Task: estimate the hybrid DFT (HSE06) result for the complex formed by boron replacing aluminum and yttrium replacing aluminum in w-AlN (charge -1, spin 1/2, about Cs symmetry, nucleus: Al with 4 N at 1.85 to 1.90 Å, 4.6 Å from the atom with the most spin) (remark: rough, as it's sensitive to the k-mesh; the isotropic part lacks core polarization).
Answer: principal ²⁷Al hyperfine coupling of smallest magnitude 11.1 MHz, aluminum-27 A-tensor principal value ranked second by magnitude 11.6 MHz and ²⁷Al principal hyperfine constant A$_{ii}$ (largest in magnitude) 13.9 MHz

Task: estimate the hybrid DFT (HSE06) result for the complex formed by hafnium replacing aluminum and an oxygen-site vacancy in α-Al$_2$O$_3$ (#167) (charge -1, spin 1, about C1 symmetry, nucleus: Al with 5 O at 1.83 to 2.07 Å, 2.65 Å from the atom with the most spin, mean of 2 alike) (remark: the ground state is unsure; the isotropic part lacks core polarization).
Answer: principal ²⁷Al hyperfine coupling of smallest magnitude 141 MHz, aluminum-27 A-tensor principal value ranked second by magnitude 144 MHz and ²⁷Al principal hyperfine constant A$_{ii}$ (largest in magnitude) 168 MHz

Q: What does hybrid DFT (HSE06) give for the complex formed by aluminum replacing yttrium and nitrogen replacing oxygen in C-type Y$_2$O$_3$ (charge +2, spin 1/2, on the Y site with 6 O at a mean 2.28 Å, about C1 symmetry, nucleus: Al with 3 O at 1.78 to 1.81 Å and 1 N at 1.92 Å, part of the defect, 1.92 Å from the atom with the most spin) (remark: the isotropic part lacks core polarization)?
A: The principal ²⁷Al hyperfine coupling of smallest magnitude is -25.9 MHz, the aluminum-27 A-tensor principal value ranked second by magnitude is -26.8 MHz and the ²⁷Al principal hyperfine constant A$_{ii}$ (largest in magnitude) is -28.2 MHz.